Zr3IBr7 (space group P3m1) | r2SCAN+rVV10 | VBM offset between the two spin channels 0.10 eV | onset of opposite-spin states above the bottom of the conduction band 0.39 eV
SrAu2GaSn (space group I-4m2) | r2SCAN meta-GGA | principal EFG component V_zz at the Sr site 4.60 ×10²¹ V/m² | EFG asymmetry (Sr) 0.00 | magnitude of C_Q(Sr) 33.9 MHz | highest pure quadrupole resonance frequency of strontium 5.65 MHz | principal EFG component V_zz at the Ga site -3.44 ×10²¹ V/m² | EFG asymmetry (Ga) 0.00
BaSrCuSi3 (space group Fmmm) | r2SCAN meta-GGA | modulus of rigidity 48.3 GPa | Young's modulus (Y) 115 GPa | ν 0.19 | mass per unit volume 4.30 g/cc | modulus of hydrostatic compression 62.2 GPa | universal anisotropy index A^U 0.29
Y2Pt4AgGe3 (space group P-4m2) | r2SCAN meta-GGA | energy width ΔE of the hyperbolic window 0.00 eV | avg. Im ε_inter for λ from 800 to 2500 nm 33
Ba8IrPt3 (space group R-3m) | r2SCAN+rVV10 | n(Ba 5p) per atom summed over filled states 6.0 | centroid of the occupied Ba 5p PDOS (E_F = 0) -13.93 eV | n(Ir 5d) per atom summed over filled states 8.9 | centroid of the occupied Ir 5d PDOS (E_F = 0) -1.69 eV | n(Pt 5d) per atom summed over filled states 9.5 | centroid of the occupied Pt 5d PDOS (E_F = 0) -2.85 eV
C8H24O4P2S (space group P42/nmc) | r2SCAN+rVV10 | average volume per atom 8.2 Å³ per atom
FeAlBr6 (space group Cm) | r2SCAN+U+rVV10 | energy above hull (E_hull) 61 meV per atom | mass per unit volume 3.45 g/cc
Tb3Ir2Ge3 (space group Cmcm) | r2SCAN meta-GGA | ε_1 at 633 nm 2.2 | ε″(633 nm) 15
MgIr4Zn8 (space group I4/mmm) | r2SCAN meta-GGA | incompressibility 137 GPa
NiRh2Pt (space group P4mm) | r2SCAN meta-GGA | largest on-site spin moment (sphere-integrated) 0.85 μB
Ba6PtS5 (space group C2/m) | r2SCAN+rVV10 | 46 component of the elastic stiffness tensor in Voigt notation 12.1 GPa
C8H12ClNO2 (space group Cc) | r2SCAN+rVV10 | theoretical E_gap 3.34 eV